DFT results

- trigonal PtPd$_2$ (P$\bar{3}$m1), point defect $\mathrm{Co_{Pt}}$, 1/9 substitution: DFT (PBEsol) net spin moment of the cell 5.054 μB, largest spin moment on one atom 2.126 μB